Relaxed structures from a DFT study of Mn substituting for Co at the coincidence interface of B20 CoSi(001) with O-terminated α-quartz SiO2(0001)

They can include metastable forms and reference structures, such as a clean host or a free molecule. Learned potentials proposed many of the starting structures, and made any amorphous part.

A periodic cell (Co63MnSi64, net moment 2.1 μB), relaxed in r2SCAN:
128
Lattice="0 8.7648 8.7648 8.7648 0 8.7648 8.7648 8.7648 0" pbc="T T T"
Mn 0.613 0.609 0.617
Co 5.019 5.015 0.64
Co 3.745 2.823 1.554
Co 8.13 7.192 1.587
Co 1.55 3.742 2.831
Co 5.933 3.739 2.832
Co 5.931 8.121 2.836
Co 10.32 8.108 2.834
Si 5.064 5.881 2.879
Si 9.447 10.257 2.87
Co 2.826 1.546 3.75
Si 3.694 3.691 3.698
Co 2.827 5.929 3.746
Co 7.205 5.933 3.744
Si 8.073 8.081 3.708
Co 7.201 10.321 3.757
Co 5.018 0.633 5.023
Co 0.636 5.016 5.023
Co 5.02 5.017 5.024
Co 9.4 5.016 5.022
Co 5.018 9.397 5.023
Co 9.399 9.401 5.023
Si 5.884 2.871 5.068
Si 5.886 7.255 5.074
Si 10.267 7.255 5.075
Si 10.268 11.636 5.067
Co 3.742 2.824 5.937
Co 8.124 2.829 5.935
Si 2.875 5.06 5.888
Si 7.258 5.066 5.89
Co 3.74 7.202 5.941
Co 8.124 7.209 5.94
Co 12.509 7.208 5.939
Si 7.257 9.447 5.894
Si 11.638 9.445 5.89
Co 8.125 11.59 5.941
Co 5.937 3.737 7.21
Co 10.325 3.75 7.205
Co 1.583 8.126 7.2
Co 5.936 8.121 7.216
Co 10.317 8.124 7.215
Co 14.698 8.123 7.213
Co 5.935 12.506 7.216
Co 10.318 12.502 7.213
Si 5.069 5.883 7.263
Si 9.45 5.887 7.261
Si 5.071 10.264 7.263
Si 9.449 10.267 7.262
Si 13.825 10.263 7.261
Si 9.452 14.644 7.259
Co 7.196 1.579 8.134
Si 8.084 3.7 8.077
Co 2.832 5.927 8.128
Co 7.212 5.932 8.129
Co 11.594 5.933 8.13
Si 3.703 8.07 8.089
Si 8.079 8.075 8.083
Si 12.46 8.075 8.083
Co 2.829 10.316 8.115
Co 7.211 10.313 8.132
Co 11.592 10.313 8.13
Si 8.079 12.457 8.083
Si 12.46 12.456 8.081
Co 7.209 14.695 8.131
Co 5.019 5.015 9.405
Co 9.405 5.016 9.404
Co 5.019 9.396 9.409
Co 9.401 9.398 9.406
Co 13.781 9.393 9.409
Co 9.405 13.778 9.4
Si 10.261 2.862 9.451
Si 5.89 7.254 9.454
Si 10.27 7.254 9.453
Si 14.648 7.251 9.457
Si 5.886 11.635 9.453
Si 10.27 11.636 9.452
Si 14.639 11.637 9.457
Si 10.279 16.015 9.456
Co 8.111 2.826 10.324
Si 7.258 5.067 10.271
Si 11.639 5.06 10.272
Co 3.753 7.197 10.329
Co 8.127 7.208 10.321
Co 12.505 7.205 10.322
Si 2.866 9.444 10.265
Si 7.258 9.446 10.274
Si 11.639 9.445 10.274
Si 16.019 9.448 10.283
Co 8.126 11.589 10.321
Co 12.506 11.588 10.323
Si 7.257 13.822 10.271
Si 11.641 13.827 10.273
Si 9.449 5.883 11.643
Co 5.936 8.122 11.598
Co 10.316 8.123 11.597
Si 5.063 10.264 11.643
Si 9.448 10.266 11.643
Si 13.831 10.266 11.645
Co 10.319 12.502 11.596
Co 14.704 12.505 11.597
Si 9.453 14.636 11.645
Si 13.837 14.646 11.646
Co 7.212 5.932 12.514
Si 8.079 8.075 12.464
Si 12.46 8.073 12.464
Co 7.208 10.314 12.51
Co 11.592 10.316 12.51
Si 8.076 12.456 12.464
Si 12.461 12.458 12.465
Si 16.843 12.457 12.469
Co 11.593 14.7 12.513
Si 12.465 16.84 12.464
Si 10.266 7.254 13.829
Co 9.396 9.402 13.786
Si 10.269 11.638 13.835
Si 14.649 11.638 13.841
Co 13.784 13.78 13.788
Si 14.652 16.019 13.835
Si 11.641 9.45 14.644
Co 8.127 7.205 14.702
Si 7.255 9.449 14.652
Co 12.509 11.589 14.708
Si 11.642 13.833 14.654
Si 16.022 13.827 14.656
Si 9.451 10.275 16.023
Si 13.831 14.648 16.026
Si 12.46 12.461 16.848
Si 16.834 16.83 16.838

A periodic cell (Co80MnO84Si116, net moment 8.3 μB), relaxed in r2SCAN with the first 53 atoms held:
281
Lattice="8.7644 0 0 -4.3822 17.5288 0 0.4487 0.4788 22.386" pbc="T T T"
Si 4.961 2.106 0.055
Si 5.24 7.024 0.192
Co 1.742 8.999 0.379
Si 0.798 11.449 0.407
Si 0.875 2.585 0.453
Si -3.545 15.672 0.505
Si 0.904 15.664 0.513
Co 1.72 0.313 0.612
Co 6.08 4.742 0.554
Co 1.71 4.808 0.555
Si 0.775 6.864 0.585
Co 6.117 9.206 0.722
Co 1.696 13.531 0.729
Co 6.09 0.322 0.773
Co -2.66 13.545 0.801
Si -0.496 4.602 1.247
Si 8.269 0.207 1.279
Si -0.508 8.976 1.32
Si 3.877 13.313 1.329
Si 3.868 0.141 1.441
Co 3.057 2.437 1.383
Si 3.843 4.599 1.356
Co -1.408 6.84 1.446
Co 3.075 6.915 1.446
Si 3.875 9.056 1.356
Co -1.292 11.284 1.366
Si -0.504 13.457 1.439
Co 7.423 2.461 1.516
Co 2.893 11.208 1.535
Co -1.381 15.606 1.588
Co 3.031 15.618 1.562
Si 5.923 9.866 20.24
Si 1.779 1.91 20.289
Si 1.935 6.838 20.293
Si 1.665 12.05 20.29
Si -2.712 14.77 20.303
Si 1.408 17.558 20.334
Si 5.902 5.007 20.362
O 5.599 11.293 20.96
O 2.257 5.487 21.055
O 2.32 0.68 21.152
O 5.605 1.396 21.216
O 0.958 2.953 21.24
O -2.026 13.551 21.185
O 5.63 6.295 21.336
O 5.339 15.816 21.296
O 1.158 16.252 21.252
O 1.503 8 21.426
O 6.083 8.739 21.401
O 1.635 10.843 21.438
O 1.351 13.187 21.415
O 6.093 3.86 21.544
Si -2.283 12.115 22.076
Co 0.822 1.559 2.696
Si 1.705 3.789 2.692
Si 6.044 3.772 2.699
Co 0.805 5.923 2.731
Co 5.184 5.919 2.689
Si 1.693 8.174 2.713
Si 6.038 8.166 2.745
Co 0.781 10.269 2.675
Co 5.188 1.569 2.768
Co 5.191 10.343 2.787
Si -2.735 12.514 2.779
Si 1.662 12.554 2.797
Co 0.797 14.709 2.846
Co 5.151 14.702 2.805
Si -2.729 16.944 2.795
Si 1.693 16.935 2.813
Si -1.337 5.951 3.54
Si 3.059 5.971 3.547
Si -1.36 10.354 3.536
Si 3.04 1.596 3.563
Si 7.451 1.587 3.577
Co -0.406 3.718 3.626
Co 3.936 3.716 3.622
Co -0.442 8.103 3.629
Co 3.934 8.103 3.638
Si 3.04 10.34 3.583
Si -1.353 14.728 3.648
Si 3.038 14.728 3.63
Co -0.444 12.475 3.682
Co 3.904 12.491 3.717
Co -0.428 16.879 3.708
Co 3.925 16.873 3.707
Co 1.743 0.277 4.944
Co 6.14 0.289 4.947
Co 1.748 4.642 4.874
Co 6.121 4.635 4.87
Si 0.865 6.78 4.947
Si 5.242 6.77 4.935
Co 1.722 9.033 4.898
Co 6.101 9.022 4.906
Co -2.666 13.415 4.949
Si 0.88 2.4 4.961
Si 5.247 2.416 4.966
Si 0.84 11.15 4.984
Si 5.247 11.173 4.986
Co 1.732 13.407 4.977
Si -3.531 15.563 5.019
Si 0.85 15.565 5.048
Si -0.505 4.606 5.744
Si 3.86 0.218 5.847
Co 3.022 2.446 5.846
Co 7.382 2.451 5.825
Si 3.881 4.586 5.757
Co -1.388 6.827 5.782
Co 3.001 6.821 5.815
Si -0.533 8.985 5.761
Si 3.859 8.96 5.774
Si -0.512 13.355 5.82
Si 3.869 13.37 5.838
Si 8.257 0.205 5.854
Co -1.389 11.227 5.851
Co 2.953 11.246 5.862
Co -1.38 15.637 5.858
Co 2.95 15.635 5.881
Co 5.221 1.501 7.085
Co 0.779 1.553 7.107
Si 1.696 3.747 7.145
Co 0.827 5.903 7.084
Co 5.187 5.904 7.075
Si 6.046 8.137 7.115
Co 0.811 10.245 7.104
Co 5.141 10.284 7.108
Si 6.092 3.739 7.202
Si 1.683 8.122 7.155
Si -2.738 12.541 7.212
Co 0.798 14.677 7.179
Co 5.155 14.727 7.154
Si -2.707 16.964 7.21
Si 1.651 12.474 7.402
Si 1.671 16.936 7.38
Si -1.42 14.655 7.84
Co -0.425 3.781 7.948
Si 3.029 5.944 7.949
Si 7.46 5.996 7.942
Si 2.969 14.687 7.95
Si 7.412 1.528 7.98
Si 3.179 1.6 8.049
Co 3.949 3.733 7.97
Co -0.46 8.107 7.957
Si 2.995 10.293 7.951
Si -1.278 10.386 7.992
Co 3.913 12.475 8.01
Co 3.891 8.064 8.052
Co -0.541 12.577 8.072
Co -0.507 16.788 8.249
Co 3.943 16.908 8.167
Co 1.723 0.477 9.244
Co 6.164 4.735 9.24
Co 6.112 9.055 9.183
Co 1.699 4.64 9.296
Si 5.299 6.821 9.352
Co 1.734 8.937 9.37
Co -2.729 13.414 9.394
Si 0.692 2.45 9.536
Si 0.811 6.813 9.46
Co 0.606 11.12 9.544
Si 5.184 11.107 9.452
Si -2.824 15.795 9.509
Co 1.822 16.014 9.494
Co 5.432 0.864 9.64
Co 1.915 13.364 9.577
Co 7.149 2.676 9.841
Si 4.034 4.733 9.94
Co 3.971 14.927 9.886
Si -0.529 9.098 10.035
Co 2.927 11.074 10.006
Mn -0.336 14.595 9.989
Co -1.335 6.986 10.145
Co 3.044 2.516 10.213
Si -0.512 4.727 10.203
Co 2.961 6.697 10.239
Si 3.986 9.032 10.159
Si 3.22 17.71 10.212
Si -1.252 12.088 10.392
Si -0.866 17.654 10.52
Si 4.04 12.87 10.678
Si 1.793 14.789 11.328
Si 5.707 2.162 11.424
Si 1.885 5.127 11.443
Si 1.647 10.054 11.482
O 4.024 8.054 11.582
O 3.83 17.71 11.763
O 0.196 4.95 11.917
O 4.278 2.838 11.997
O 7.103 6.791 12.024
O -1.388 11.976 12.041
O 0.232 14.858 12.037
O -1.151 17.014 12.037
O 0.208 9.947 12.316
O 4.314 12.75 12.303
O 2.632 14.758 12.724
O 6.499 1.868 12.841
O 2.524 4.56 12.83
O 2.556 9.731 12.828
Si -0.694 5.988 12.963
Si 7.866 1.009 13.119
Si 3.656 8.59 13.098
Si -0.556 11.118 13.139
Si -0.438 15.971 13.055
Si 3.644 3.519 13.351
Si 3.69 13.742 13.409
O 0.339 1.949 13.596
O 0.478 6.841 13.678
O 4.939 9.238 13.797
O 0.496 12.089 13.89
O 0.647 16.791 13.904
O 7.358 5.013 14.037
O 3.037 7.407 14.009
O 4.832 14.665 14.028
O 4.783 4.302 14.14
O -1.395 15.165 14.061
O 2.911 2.367 14.195
O -1.478 10.362 14.198
O 3.144 17.528 14.333
O 2.971 12.849 14.534
Si 1.437 2.028 14.796
Si 1.644 7.053 14.772
Si 6.06 9.6 14.89
Si -2.625 14.608 14.947
Si 6.141 4.55 14.985
Si 1.767 17.066 15.039
Si 1.582 12.254 15.083
O 1.507 0.583 15.491
O -2.385 13.096 15.484
O 1.845 5.704 15.621
O 6.564 8.228 15.578
O 6.541 3.174 15.715
O 1.222 8.265 15.747
O 1.908 10.821 15.731
O 2.074 15.694 15.824
O 1.084 3.18 15.871
O 5.621 0.703 16.034
O 5.49 10.622 16.007
O 5.828 5.712 16.057
O 1.004 13.288 16.189
O -2.898 15.549 16.216
Si 1.468 9.576 16.647
Si 5.868 12.067 16.636
Si 1.43 4.545 16.668
Si 6.094 7.163 16.703
Si -2.993 17.076 16.72
Si 5.996 2.091 16.791
Si 1.467 14.667 16.912
O 4.707 7.678 17.346
O 4.517 12.6 17.335
O 0.092 9.963 17.392
O 4.692 2.695 17.518
O 0.089 4.954 17.473
O 4.364 17.246 17.498
O 0.168 15.345 17.569
O 2.69 4.388 17.66
O 2.637 9.301 17.718
O -1.698 11.905 17.718
O -1.702 17.301 17.657
O 7.184 1.839 17.848
O 7.256 7.045 17.818
O 2.619 14.343 18
Si 3.814 8.469 18.429
Si 3.784 3.576 18.528
Si -0.63 10.938 18.451
Si 3.782 13.364 18.55
Si -0.674 16.38 18.489
Si 8.167 0.784 18.581
Si -0.532 5.981 18.558
O 0.694 1.546 19.139
O 0.34 17.453 19.137
O 4.742 9.533 19.218
O 0.469 11.844 19.225
O 4.754 4.632 19.314
O 0.668 6.771 19.269
O 4.908 14.191 19.335
O 3.202 7.417 19.469
O -1.417 9.994 19.5
O 3.057 12.271 19.519
O -1.507 15.449 19.501
O 3.047 2.633 19.579
O 7.322 5.166 19.625
O 2.912 17.561 19.718

A periodic cell (Co80MnO84Si116, net moment 11 μB), relaxed in r2SCAN with the first 53 atoms held:
281
Lattice="8.7644 0 0 -4.3822 17.5288 0 0.4487 0.4788 22.386" pbc="T T T"
Si 4.961 2.106 0.055
Si 5.24 7.024 0.192
Co 1.742 8.999 0.379
Si 0.798 11.449 0.407
Si 0.875 2.585 0.453
Si -3.545 15.672 0.505
Si 0.904 15.664 0.513
Co 1.72 0.313 0.612
Co 6.08 4.742 0.554
Co 1.71 4.808 0.555
Si 0.775 6.864 0.585
Co 6.117 9.206 0.722
Co 1.696 13.531 0.729
Co 6.09 0.322 0.773
Co -2.66 13.545 0.801
Si -0.496 4.602 1.247
Si 8.269 0.207 1.279
Si -0.508 8.976 1.32
Si 3.877 13.313 1.329
Si 3.868 0.141 1.441
Co 3.057 2.437 1.383
Si 3.843 4.599 1.356
Co -1.408 6.84 1.446
Co 3.075 6.915 1.446
Si 3.875 9.056 1.356
Co -1.292 11.284 1.366
Si -0.504 13.457 1.439
Co 7.423 2.461 1.516
Co 2.893 11.208 1.535
Co -1.381 15.606 1.588
Co 3.031 15.618 1.562
Si 5.923 9.866 20.24
Si 1.779 1.91 20.289
Si 1.935 6.838 20.293
Si 1.665 12.05 20.29
Si -2.712 14.77 20.303
Si 1.408 17.558 20.334
Si 5.902 5.007 20.362
O 5.599 11.293 20.96
O 2.257 5.487 21.055
O 2.32 0.68 21.152
O 5.605 1.396 21.216
O 0.958 2.953 21.24
O -2.026 13.551 21.185
O 5.63 6.295 21.336
O 5.339 15.816 21.296
O 1.158 16.252 21.252
O 1.503 8 21.426
O 6.083 8.739 21.401
O 1.635 10.843 21.438
O 1.351 13.187 21.415
O 6.093 3.86 21.544
Si -2.283 12.115 22.076
Co 0.824 1.561 2.691
Si 1.701 3.79 2.693
Si 6.05 3.764 2.702
Co 0.806 5.927 2.724
Co 5.185 5.909 2.686
Si 1.674 8.187 2.697
Si 6.034 8.151 2.745
Co 0.756 10.287 2.702
Co 5.189 1.579 2.752
Co 5.176 10.331 2.795
Si -2.735 12.508 2.777
Si 1.639 12.541 2.792
Co 0.793 14.711 2.85
Co 5.148 14.695 2.802
Si -2.724 16.944 2.795
Si 1.685 16.939 2.821
Si -1.336 5.95 3.539
Si 3.051 5.974 3.54
Si -1.365 10.343 3.542
Si 3.043 1.584 3.559
Si 7.444 1.582 3.574
Co -0.407 3.713 3.622
Co 3.933 3.708 3.62
Co -0.454 8.094 3.625
Co 3.935 8.104 3.644
Si 3.019 10.326 3.578
Si -1.361 14.728 3.649
Si 3.036 14.729 3.626
Co -0.464 12.477 3.685
Co 3.901 12.465 3.7
Co -0.452 16.868 3.708
Co 3.937 16.877 3.686
Co 1.752 4.64 4.877
Co 6.117 4.629 4.864
Si 0.861 6.778 4.939
Si 5.239 6.762 4.94
Co 1.725 9.024 4.904
Co 6.088 9.017 4.907
Co -2.677 13.404 4.945
Co 1.746 0.275 4.953
Co 6.146 0.276 4.959
Si 0.878 2.394 4.954
Si 5.251 2.395 4.952
Si 0.828 11.138 4.969
Si 5.243 11.166 5
Co 1.724 13.39 4.953
Si -3.53 15.56 5.016
Si 0.852 15.572 5.046
Si -0.508 4.597 5.74
Si 8.258 0.199 5.84
Co 3.018 2.431 5.843
Co 7.388 2.452 5.815
Si 3.878 4.573 5.759
Co -1.39 6.813 5.785
Co 2.998 6.813 5.812
Si -0.544 8.97 5.756
Si 3.856 8.958 5.785
Si -0.53 13.365 5.826
Si 3.864 13.371 5.82
Co 2.982 15.628 5.849
Si 3.866 0.201 5.854
Co -1.394 11.222 5.873
Co 2.958 11.232 5.858
Co -1.388 15.618 5.863
Co 0.785 1.53 7.101
Co 5.227 1.504 7.083
Si 1.699 3.737 7.141
Co 0.826 5.891 7.077
Co 5.185 5.886 7.074
Si 6.043 8.132 7.11
Co 0.806 10.218 7.081
Co 5.125 10.294 7.127
Co 5.169 14.706 7.148
Si 6.092 3.725 7.197
Si 1.692 8.112 7.158
Si -2.73 12.539 7.229
Co 0.805 14.693 7.173
Si -2.699 16.937 7.225
Si 1.625 12.485 7.254
Si 1.691 16.943 7.335
Co -0.417 3.759 7.947
Si 3.034 5.931 7.947
Si 7.456 5.974 7.935
Si -1.39 14.683 7.897
Si 2.963 14.717 7.894
Si 7.41 1.523 7.962
Co 3.946 3.713 7.967
Co -0.454 8.077 7.95
Co 3.894 8.052 8.05
Si 2.973 10.308 7.977
Si -1.259 10.396 8.044
Co 3.866 12.519 8.039
Si 3.178 1.577 8.053
Co -0.505 12.592 8.084
Co -0.471 16.838 8.206
Co 3.934 16.877 8.188
Co 1.713 0.432 9.25
Co 6.163 4.709 9.238
Co 6.122 9.034 9.173
Co 1.702 4.62 9.292
Si 5.3 6.799 9.342
Co 1.756 8.898 9.38
Co -2.729 13.394 9.387
Si 0.694 2.418 9.541
Si 0.814 6.792 9.459
Co 0.632 11.018 9.512
Si 5.229 11.097 9.456
Si -2.903 15.748 9.537
Co 1.744 16.007 9.47
Co 5.414 0.876 9.64
Mn 1.818 13.221 9.608
Co 7.158 2.65 9.84
Si 4.035 4.713 9.937
Co -0.255 14.626 9.858
Co 3.847 14.789 9.882
Si -0.533 9.055 10.033
Co -1.336 6.958 10.136
Co 2.985 11.036 10.053
Si 7.615 0.225 10.199
Co 3.036 2.496 10.213
Si -0.508 4.704 10.196
Co 2.967 6.673 10.236
Si 4.016 9.002 10.166
Si -0.937 12.423 10.42
Si -0.873 17.61 10.512
Si 4.158 12.782 10.757
Si 5.702 2.168 11.424
Si 1.886 5.11 11.44
Si 1.694 14.893 11.37
Si 1.609 10.025 11.475
O 4.03 8.023 11.588
O 3.801 17.691 11.767
O 0.198 4.938 11.913
O 4.274 2.844 11.998
O 7.095 6.766 12.009
O -1.26 12.114 12.016
O 0.198 14.957 12.117
O -1.183 17.096 12.068
O 0.173 9.961 12.316
O 4.375 12.777 12.386
O 2.615 14.775 12.713
O 6.496 1.878 12.839
O 2.521 4.557 12.834
O 2.517 9.688 12.816
Si -0.699 5.973 12.954
Si 7.854 1.004 13.12
Si 3.633 8.565 13.095
Si -0.558 11.163 13.124
Si -0.491 16.058 13.106
Si 3.64 3.517 13.356
Si 3.672 13.785 13.434
O 0.335 1.936 13.596
O 0.457 6.84 13.68
O 4.892 9.233 13.813
O 0.5 12.07 13.937
O 7.355 4.992 14.021
O 3.022 7.378 14.003
O 0.589 16.876 13.967
O -1.564 10.43 14.121
O 4.779 14.735 14.078
O -1.455 15.25 14.103
O 2.905 2.363 14.196
O 4.776 4.296 14.154
O 3.122 17.533 14.338
O 2.953 12.883 14.55
Si 1.433 2.021 14.796
Si 1.627 7.048 14.772
Si 6.033 9.633 14.871
Si 6.139 4.559 14.984
Si -2.666 14.651 14.98
Si 1.588 12.256 15.116
Si 1.752 17.088 15.068
O 1.511 0.575 15.49
O -2.409 13.13 15.482
O 1.822 5.701 15.623
O 6.573 8.277 15.571
O 6.543 3.196 15.738
O 1.222 8.274 15.74
O 1.948 10.826 15.755
O 2.051 15.693 15.817
O 1.08 3.171 15.875
O 5.84 5.751 16.027
O 5.476 10.649 16
O 5.653 0.715 16.094
O 1.002 13.279 16.228
O -2.93 15.555 16.279
Si 5.857 12.091 16.631
Si 1.415 4.54 16.671
Si 6.106 7.197 16.686
Si 1.473 9.578 16.65
Si -3.011 17.095 16.74
Si 5.998 2.122 16.822
Si 1.455 14.676 16.922
O 4.717 7.696 17.34
O 4.505 12.619 17.334
O 0.089 9.982 17.377
O 4.674 2.718 17.516
O 0.072 4.95 17.472
O 4.332 17.294 17.484
O 0.152 15.363 17.564
O 2.671 4.397 17.672
O 2.622 9.284 17.736
O -1.704 11.919 17.71
O -1.725 17.322 17.684
O 7.267 7.061 17.802
O 7.169 1.897 17.904
O 2.612 14.369 18.014
Si 3.815 8.464 18.433
Si -0.636 10.948 18.442
Si 3.771 3.589 18.535
Si -0.685 16.391 18.494
Si 8.154 0.814 18.593
Si -0.535 5.99 18.552
Si 3.773 13.38 18.551
O 0.695 1.553 19.14
O 0.338 17.458 19.139
O 4.735 9.531 19.227
O 0.464 11.844 19.229
O 4.748 4.64 19.318
O 0.669 6.771 19.267
O 4.904 14.195 19.338
O 3.21 7.403 19.469
O -1.424 9.998 19.487
O 3.052 12.279 19.514
O -1.505 15.45 19.506
O 3.047 2.638 19.586
O 7.316 5.179 19.62
O 2.912 17.566 19.723

A periodic cell (Co80MnO84Si116, net moment 7.7 μB), relaxed in r2SCAN with the first 53 atoms held:
281
Lattice="8.7644 0 0 -4.3822 17.5288 0 0.4487 0.4788 22.386" pbc="T T T"
Si 4.961 2.106 0.055
Si 5.24 7.024 0.192
Co 1.742 8.999 0.379
Si 0.798 11.449 0.407
Si 0.875 2.585 0.453
Si -3.545 15.672 0.505
Si 0.904 15.664 0.513
Co 1.72 0.313 0.612
Co 6.08 4.742 0.554
Co 1.71 4.808 0.555
Si 0.775 6.864 0.585
Co 6.117 9.206 0.722
Co 1.696 13.531 0.729
Co 6.09 0.322 0.773
Co -2.66 13.545 0.801
Si -0.496 4.602 1.247
Si 8.269 0.207 1.279
Si -0.508 8.976 1.32
Si 3.877 13.313 1.329
Si 3.868 0.141 1.441
Co 3.057 2.437 1.383
Si 3.843 4.599 1.356
Co -1.408 6.84 1.446
Co 3.075 6.915 1.446
Si 3.875 9.056 1.356
Co -1.292 11.284 1.366
Si -0.504 13.457 1.439
Co 7.423 2.461 1.516
Co 2.893 11.208 1.535
Co -1.381 15.606 1.588
Co 3.031 15.618 1.562
Si 5.923 9.866 20.24
Si 1.779 1.91 20.289
Si 1.935 6.838 20.293
Si 1.665 12.05 20.29
Si -2.712 14.77 20.303
Si 1.408 17.558 20.334
Si 5.902 5.007 20.362
O 5.599 11.293 20.96
O 2.257 5.487 21.055
O 2.32 0.68 21.152
O 5.605 1.396 21.216
O 0.958 2.953 21.24
O -2.026 13.551 21.185
O 5.63 6.295 21.336
O 5.339 15.816 21.296
O 1.158 16.252 21.252
O 1.503 8 21.426
O 6.083 8.739 21.401
O 1.635 10.843 21.438
O 1.351 13.187 21.415
O 6.093 3.86 21.544
Si -2.283 12.115 22.076
Co 0.82 1.559 2.695
Si 1.703 3.789 2.693
Si 6.04 3.771 2.697
Co 0.803 5.923 2.731
Co 5.183 5.919 2.689
Si 1.693 8.169 2.713
Si 6.037 8.163 2.745
Co 0.777 10.269 2.676
Co 5.184 1.57 2.764
Co 5.192 10.337 2.787
Si -2.734 12.509 2.776
Si 1.663 12.556 2.8
Co 0.798 14.71 2.844
Co 5.151 14.698 2.804
Si -2.729 16.942 2.792
Si 1.689 16.932 2.812
Si -1.341 5.949 3.54
Si -1.362 10.349 3.539
Si 3.037 1.593 3.561
Si 7.443 1.583 3.571
Co -0.412 3.716 3.623
Co 3.929 3.72 3.618
Si 3.056 5.97 3.55
Co -0.442 8.1 3.631
Co 3.937 8.099 3.639
Si 3.043 10.338 3.584
Si -1.35 14.723 3.644
Si 3.036 14.725 3.632
Co -0.449 12.463 3.675
Co 3.911 12.49 3.71
Co -0.433 16.869 3.704
Co 3.926 16.874 3.695
Co 1.732 0.269 4.939
Co 6.128 0.281 4.941
Si 5.237 2.417 4.949
Co 1.739 4.639 4.877
Co 6.114 4.636 4.872
Si 5.237 6.765 4.94
Co 1.718 9.029 4.889
Co 6.1 9.018 4.907
Co -2.657 13.412 4.942
Si 0.873 2.397 4.955
Si 0.863 6.776 4.952
Si 0.843 11.152 4.988
Si 5.246 11.167 4.987
Co 1.73 13.395 4.978
Si -3.535 15.558 5.016
Si 0.849 15.554 5.054
Si -0.511 4.605 5.744
Si 3.836 0.212 5.826
Si 8.255 0.213 5.829
Co 3.01 2.443 5.843
Co 7.369 2.458 5.809
Si 3.872 4.581 5.758
Co -1.392 6.819 5.786
Co 2.997 6.825 5.823
Si -0.534 8.979 5.766
Si 3.855 8.959 5.773
Si -0.501 13.355 5.811
Si 3.866 13.365 5.829
Co -1.388 11.213 5.856
Co 2.964 11.237 5.859
Co -1.391 15.632 5.873
Co 2.969 15.625 5.87
Co 5.163 1.498 7.061
Co 0.792 1.551 7.107
Si 1.685 3.748 7.138
Co 0.816 5.897 7.096
Co 5.174 5.891 7.083
Si 6.043 8.132 7.119
Co 0.811 10.248 7.096
Co 5.134 10.275 7.11
Si 6.071 3.728 7.204
Si 1.68 8.126 7.167
Si -2.728 12.517 7.197
Co 0.827 14.691 7.201
Co 5.162 14.692 7.152
Si -2.732 16.924 7.241
Si 1.656 16.932 7.32
Si 1.666 12.482 7.386
Si -1.384 14.621 7.839
Si 7.403 1.556 7.918
Co 3.93 3.707 7.98
Co -0.434 3.764 7.96
Si 3.02 5.943 7.954
Si 7.443 5.986 7.95
Co -0.464 8.09 7.955
Si 2.987 10.291 7.96
Si -1.259 10.388 8.034
Co -0.528 12.543 8.024
Co 3.921 12.465 8.006
Si 3.01 14.701 7.961
Si 3.098 1.593 8.057
Co 3.893 8.064 8.061
Co 3.892 16.942 8.068
Co -0.523 16.803 8.321
Co 6.12 9.053 9.183
Co 1.649 0.394 9.288
Co 1.689 4.626 9.298
Co 6.157 4.698 9.256
Si 5.293 6.807 9.363
Co 1.752 8.938 9.404
Co -2.716 13.38 9.358
Mn 5.534 0.837 9.504
Si 0.688 2.419 9.522
Si 0.813 6.819 9.466
Co 0.648 11.13 9.523
Si 5.224 11.12 9.457
Co 1.839 16.036 9.474
Co 1.974 13.422 9.59
Si -2.485 15.709 9.682
Co -0.244 14.536 9.803
Co 4.136 15.1 9.839
Co 7.17 2.642 9.867
Si 4.016 4.724 9.944
Si -0.518 9.088 10.031
Co 2.941 11.102 10.002
Co -1.34 6.979 10.143
Si 7.939 0.279 10.203
Co 2.981 2.504 10.239
Si -0.505 4.742 10.198
Co 2.962 6.695 10.236
Si 4.004 9.047 10.163
Si -1.021 12.39 10.424
Si 4.08 12.949 10.593
Si -0.918 17.705 10.592
Si 1.691 14.811 11.333
Si 1.89 5.131 11.446
Si 5.782 2.273 11.502
Si 1.614 10.054 11.464
O 4.038 8.084 11.59
O 3.889 17.707 11.838
O 0.2 4.955 11.918
O 4.321 2.893 12.026
O 7.1 6.789 12.022
O -1.298 12.095 12.029
O 0.197 14.932 12.07
O -1.172 17.103 12.125
O 4.327 12.811 12.223
O 0.173 9.964 12.299
O 2.632 14.784 12.666
O 2.523 4.577 12.844
O 2.535 9.757 12.809
O 6.543 1.9 12.901
Si -0.694 5.993 12.962
Si 3.638 8.62 13.096
Si -0.554 11.159 13.124
Si -0.446 16.028 13.101
Si 7.909 1.024 13.168
Si 3.657 3.56 13.377
Si 3.694 13.771 13.351
O 0.369 1.984 13.628
O 0.465 6.854 13.687
O 4.901 9.271 13.822
O 0.518 12.072 13.912
O 0.666 16.829 13.939
O 7.363 5.012 14.034
O 3.02 7.429 13.995
O 4.838 14.685 13.985
O -1.533 10.424 14.146
O -1.397 15.227 14.116
O 2.941 2.395 14.217
O 4.782 4.352 14.174
O 3.171 17.556 14.386
O 2.99 12.86 14.474
Si 1.47 2.056 14.823
Si 1.636 7.079 14.773
Si 6.046 9.643 14.885
Si -2.649 14.642 14.948
Si 6.152 4.581 15.004
Si 1.624 12.261 15.076
Si 1.784 17.093 15.074
O 1.537 0.608 15.508
O -2.399 13.133 15.489
O 1.851 5.737 15.632
O 6.573 8.278 15.577
O 6.542 3.205 15.739
O 1.218 8.301 15.738
O 1.972 10.841 15.744
O 2.091 15.716 15.849
O 1.108 3.206 15.895
O 5.492 10.656 16.016
O 5.635 0.727 16.069
O 5.861 5.757 16.063
O 1.051 13.297 16.182
O -2.97 15.571 16.216
Si 1.475 9.605 16.646
Si 5.86 12.103 16.641
Si 1.429 4.582 16.681
Si 6.104 7.214 16.704
Si -3.013 17.095 16.727
Si 5.988 2.125 16.814
Si 1.473 14.679 16.921
O 4.705 7.713 17.335
O 4.498 12.628 17.328
O 0.087 10.017 17.36
O 4.665 2.724 17.509
O 0.072 4.992 17.458
O 4.335 17.296 17.481
O 0.154 15.344 17.555
O 2.674 4.432 17.693
O 2.612 9.301 17.743
O -1.711 11.943 17.73
O -1.725 17.288 17.675
O 7.256 7.093 17.832
O 7.16 1.887 17.894
O 2.604 14.364 18.033
Si 3.806 8.476 18.434
Si -0.64 10.962 18.444
Si 3.769 3.596 18.536
Si -0.678 16.374 18.49
Si 8.153 0.814 18.589
Si -0.542 6.009 18.557
Si 3.772 13.377 18.556
O 0.692 1.556 19.14
O 0.341 17.446 19.134
O 4.73 9.537 19.23
O 0.463 11.851 19.231
O 4.749 4.639 19.321
O 0.665 6.781 19.274
O 4.906 14.194 19.337
O 3.205 7.409 19.466
O -1.426 9.999 19.479
O 3.056 12.272 19.517
O -1.498 15.44 19.509
O 3.044 2.637 19.58
O 7.314 5.179 19.614
O 2.912 17.567 19.72
